Simulation summary

Within PBEsol, tetragonal BaSrRuSnO6 (space group I-4, tetragonal) (remark: doubtful: it includes the strain energy of another functional's geometry) is found to have an E_form of -2.03 eV atom⁻¹. Within r²SCAN+rVV10, orthorhombic BaSrZn2O2S2 (space group Amm2, orthorhombic) (biaxially strained by -1.5% in the (001) plane) is found to have a harmonic mean of the directional hole effective masses of 0.685 m₀. Mg3ZnO4 (space group P4/mmm) was studied in HSE06@PBE, where its calculated minimum vertical band gap equals 4.962 eV. Within PBE+D3(BJ), monoclinic Al6Se5S (space group Cm, monoclinic) (remark: doubtful) is found to have a CBM effective mass of 0.43 m₀.